Calculated properties

crystal  space group  case  theory  volume [Å³/atom]
Ca2NiAu3Ga4  P-4m2  +1.2% biaxial strain in the (100) plane  DFT (PBEsol)  19.1
Zn6IrPt  P4/mmm  -  SevenNet-l3i5 (machine-learned potential)  14.4